Simulation summary

Task: estimate the HSE result for substitutional Ta on the Hf site in freestanding 1T-HfSe₂ monolayer (remark: a charge is only barely stable; such values missed their lab check).
Answer: E(0/−) - E_VBM 1.24 eV, E_CBM - E(0/−) 0.12 eV and (0/-1) charge transition level relative to the vacuum level -4.90 eV

Task: estimate the r²SCAN result for InGaZnO₄:B (R3m, 25% substitution on the Zn site, [B] = 3.1×10²¹ cm⁻³) (gallium and zinc occupying different crystal layers, neutral dopant superlattice, r2SCAN cell parameters of the undoped host, site symmetry m (C_s), SOC excluded) (remark: not checked against measurements; the host is distorted throughout the cell; another form is close in energy, and other methods may prefer it).
Answer: ε_F − ε_c for the undoped host with a jellium background at matched electron concentration 1.997 eV

Task: estimate the PBEsol (partly with r2SCAN force constants) + T-matrix result for an interstitial N atom (Nᵢ) in zinc-blende GeSi (ordered structure, +1 charge state) (remark: not checked against measurements; rough, as its electronic state depends on the k-points; the real, disordered material conducts heat much less well; rough, as an atom is too loosely held to be harmonic; the force constants are rough).
Answer: minimum resonant phonon-scattering frequency, sharp or broad, from the phase shifts δ(ω) 1.3 THz

Task: estimate the harmonic transition-state theory on rev-vdW-DF2 result for Si₃H₈* → SiH₃SiH₂SiH₂* + H* on the Sc/Si-terminated ScSi(010) surface (lattice constants c < a < b) (remark: this method missed its lab check on barriers; an adsorbate has partly split; it probably has a faster way to split).
Answer: log10 of the site-normalized backward rate constant in s⁻¹ at unit coverages, 300 °C 9.2

Q: What does harmonic transition-state theory on rev-vdW-DF2 give for the decomposition of SiH₃Cl* to SiH₂Cl* + H* over silicon-terminated tetragonal WSi₂(112) with preadsorbed fluorine (16.9 atoms/nm²) (A = 1.24 nm²) (remark: this method missed its lab check on clean surfaces' barriers; the layer has a lower arrangement that the search missed; the barrier may be too high, as the path starts above the reactants' lowest state; the surface itself rearranges; the layer rearranges into a higher form than its reference, and a lower one may exist; may include a further rebuilding of the surface)?
A: The log10 of the reactive sticking coefficient at 300 °C, neglecting site blocking by the layer is -23.0.

Task: estimate the r²SCAN result for a missing nitrogen atom with 2 added hydrogen atoms near the interface of Si₃N₄ with the polar faces of GaN (1.5 Å inside the a-Si₃N₄ layer, measured from interface 1 with the Ga-face (0001) of GaN) (remark: one site in one model; a metastable level in HSE06; the glass itself may hold the carrier; its rebonding leaves an atom further out short of a bond; the same calculation in HSE06 missed its lab check).
Answer: trap energy E_T − E_V for the 0/-1 transition, with respect to the GaN valence band 1.69 eV

Task: estimate the transition-state theory on rev-vdW-DF2//r2SCAN+rVV10 result for the etch step CF3I(g) → CF3 (on 1 O) + I (on 2 Ga), with the surface's Ga-O formed, and Ga-O and Ga-O parted (CF3I breaking its C-I bond) on unpassivated β-Ga₂O₃ (010) surface (in-plane cell area of 1.37 nm²) (remark: not checked against measurements; the surface is metastable, as it has a lower form).
Answer: log10(r/s⁻¹) for barrier crossing per vacant site from the gas at 1 Torr and 250 °C -5.4, log10(r/s⁻¹) for barrier crossing per vacant site from the gas at 1 Torr and 600 °C -2.6, log10 k (k in s⁻¹, reaction from the adsorbed state, 25 °C) -12.6, log10 k (k in s⁻¹, reaction from the adsorbed state, 250 °C) -1.8 and log10 k (k in s⁻¹, reaction from the adsorbed state, 600 °C) 3.9

Task: estimate the harmonic transition-state theory on optB88-vdW//rev-vdW-DF2 result for the reaction Ru(chd)(CO)3* → Ru(CO)3* + chd* on Ru(10-15) precovered with 5.9 NH per nm² (1.69 nm² cell, chd: 1,3-cyclohexadiene) (remark: the same calculation in rev-vdW-DF2 missed its lab check on clean surfaces' barriers; the layer rearranges into a higher form than its reference, and a lower one may exist; the search may have missed a lower arrangement of the layer; DFT didn't follow the whole path; may be too fast, as any rise to the separated fragments isn't counted).
Answer: log10 of the reactive sticking coefficient at 300 °C, neglecting site blocking by the layer 0.0